Simulation summary

With r²SCAN+rVV10, we obtain for the reaction Si4H10(g) → Si2H5* + Si2H5* (dissociative adsorption; the two halves go to the two atoms of one dimer) at whichever two nearby dimer atoms give the lowest path (bare Si and bare Si) on clean Si(001)-(2×1) (2.36 nm² supercell) a length of the new Si-Si bond in the product (shorter of two) of 2.34 Å and a length of the new Si-Si bond in the product (longer of two) of 2.36 Å.